We ran r²SCAN+D3(BJ) on MgCu6Zn6 [P6/mmm] and found that its N(E) within ~0.4 eV of EF is 0.262 states/eV per atom.
When Sr2In3GaO8 (strontium indium gallium oxide) [R-3m] is calculated with HSE06, the density is 5.917 g/cm3, the mean nearest-neighbour (NN) spacing is 2.134 Å, the lattice parameter a is 6.654 Å, the c-axis lattice parameter is 15.75 Å, the average distance from In to its 6 nearest neighbors is 2.199 Å and the average distance from Ga to its 6 nearest neighbors is 2.058 Å.
We ran PET-OMat-S (machine-learned potential) on Y4RhNi [C2/c] (remark: without LO-TO splitting) and found that its highest Γ-point phonon frequency is 177 1/cm.
When a neutral Al-on-Au antisite in ZrAuAl2 [P4/mmm] (32-atom cell) is calculated with rMS-RPBEl, the N(E) within ~0.4 eV of EF is 0.363 states/eV per atom.
When Sn2GeSi11 [Cm] is calculated with r2SCAN, the lattice parameter a is 6.875 Å, the lattice constant b is 3.968 Å and the c-axis lattice parameter is 22.90 Å.
When a neutral molybdenum monovacancy in Hf-Zr-Mo-Rh compound HfZrMoRh [P4mm] (periodic cell with 32 atoms) is calculated with HSE06, the N(E) within ~0.4 eV of EF is 0.686 states/eV per atom.
We ran r2SCAN on an indium-on-magnesium substitution (14-fold site) in Mg-Rh-Au-Cu compound Mg4Rh2AuCu [R-3m] (1 out of 16) (remark: doubtful) and found that its substitution energy E_sub is 0.0 eV.
We ran PBEsol on Cd4Mg2S4TeSe [Cm] and found that its electron band mass is 0.14 m_0.
When the (101) surface plane of Zr-Al-Pb compound Zr5AlPb2 [I4/mcm] (9.9 Å thick film) is calculated with r²SCAN+rVV10, the N(E) within ~0.2 eV of EF is 0.991 states/eV per atom.
We ran PBEsol on Ca8ZnCd3Si4 (calcium zinc cadmium silicide) [Pm-3m] and found that its cell volume per atom is 24 Å³ per atom.
When Hf4InGaC2 (hafnium indium gallium carbide) [C2/m] is calculated with PET-OMat-S (machine-learned potential), the cell volume per atom is 17 Å³ per atom.
We ran PBEsol on Cr substituting for Ti (site 4 of 5) in Hf2ZrTi5N8 [R3m] (6.67% Cr) (remark: doubtful) and found that its net spin magnetic moment per cell is 1.983 μ_B and its max. atomic spin moment ms is 1.816 μ_B.
We ran r2SCAN on B2 TlLa(110) (5.5 Å thick film) and found that its vacuum work function is 3.0 eV.
We ran r2SCAN on a phosphorus-on-carbon substitution (next to 4 Hf and 2 Zr) in HfZr2C3 (hafnium zirconium carbide) [I4/mmm] (1 out of 15) and found that its N(E) within ~0.4 eV of EF is 0.146 states/eV per atom.
We ran r²SCAN+D4 on ZnCd2SSe2(110) [Cmc2_1] (18.6 Å thick film) and found that its E_surf is 0.9 J/m^2.
When the (100) surface plane of Sr-Ir-In compound SrIr2In2 [P4/nmm] (4.5 Å thick film) is calculated with HSEsol (remark: doubtful: it includes the strain energy of another functional's geometry), the E_surf is 0.8 J/m^2.
When the (110) surface plane of W-Ru-Zn compound WRu2Zn [P4/mmm] (4.3 Å thick film) is calculated with PBEsol+DMFT, the calculated energy band gap is 0.0 eV.
We ran PET-OMat-S (machine-learned potential) on the Nb-W-Mn compound NbWMn4 [P-3m1] (remark: without LO-TO splitting) and found that its highest Γ-point phonon frequency is 324 1/cm.
We ran TPSS on the (11-20) surface of Li2SrSe2 [P-3m1] (6.4 Å film) (remark: doubtful: it includes the strain energy of another functional's geometry) and found that its E_surf is 0.6 J/m^2.
When a (100) thin film of Zr-Co-Sn compound Zr2Co2Sn (film thickness ~11 Å, plane indexed on the ordered lattice, Fe replacing the outermost Co atoms) is calculated with PBEsol, the vacuum work function is 3.6 eV.
We ran r²SCAN+D3(BJ) on a phosphorus-on-oxygen substitution (next to 1 Te) in gamma-TeO2 (1 out of 16) and found that its calculated highest occupied to lowest unoccupied eigenvalue gap is 1.043 eV.
When a lanthanum-on-neptunium substitution in NpH2 (neptunium hydride) [Fm-3m] (1 out of 8) is calculated with HSE06 (remark: not the ground state; doubtful: the cells may be in different spin or electronic states, so their differences needn't come from the stated change), the N(E) within ~0.4 eV of EF is 0.177 states/eV per atom, the spin polarization near EF is -25.79 %, the net spin magnetic moment per cell is 29.93 μ_B and the max. atomic spin moment ms is 3.211 μ_B.
We ran r²SCAN+SOC on the (001) surface plane of V-W compound V2W5 [C2/m] (20.6 Å thick film) and found that its vacuum work function is 4.0 eV.
When a neutral arsenic monovacancy in Y4AsSe3 [Pm-3m] (32-atom simulation cell, with respect to the elemental phases) is calculated with r²SCAN+D3(BJ), the defect formation energy is 4.4 eV.
We ran r2SCAN on a neutral W vacancy in V2W2CN3 [Fmm2] (24-atom cell) and found that its average outward movement of the atoms coordinating the defect site is 0.071 Å and its maximum host-atom displacement is 0.107 Å.
We ran r2SCAN on a neutral platinum monovacancy in Pt-Au-Ga compound PtAuGa2 [P-3m1] (36-atom simulation cell, with respect to the elemental phases) and found that its defect formation energy is 1.7 eV.
We ran PBEsol on Br substituting for S (site 2 of 6) in PbSnS2 [P1] (1 in 12) and found that its lattice parameter a is 4.154 Å, its lattice constant b is 7.223 Å, its c-axis lattice parameter is 10.93 Å, its average nearest-neighbor distance at the 6-coordinate dopant site is 3.111 Å and its relative variation of the volume per atom is 2.590 %.
When a tantalum-on-yttrium substitution in B2 AlY (1 out of 16) is calculated with PBEsol, the substitution energy E_sub is 2.1 eV.
When the Co-Al compound Co3Al4 [R-3m] is calculated with PET-OMat-S (machine-learned potential), the stiffness matrix element C44 is 76.99 GPa, the VRH Poisson's ratio is 0.257, the aggregate compressional wave velocity VP is 7.032 km/s, the vt (polycrystal) is 4.023 km/s and the elastic-constant Debye temperature TD is 566.0 K.
When a tin-on-chromium substitution in elpasolite CrNaK2F6 (1 out of 4) is calculated with PBEsol, the net spin magnetic moment per cell is 10 μ_B and the max. atomic spin moment ms is 2.496 μ_B.
When a neutral tellurium monovacancy (site 1 of 4) in Pb7Se3Te4 [P1] (42-atom simulation cell, with respect to the elemental phases) is calculated with vdW-DF3-opt1 (remark: doubtful: it includes the strain energy of another functional's geometry), the defect formation energy is 2.2 eV.
We ran optPBE-vdW on a neutral Te vacancy in In2Ga2Se3Te [Cm] (48-atom cell, from the pure elements) (remark: doubtful: it includes the strain energy of another functional's geometry) and found that its defect formation energy is 1.6 eV.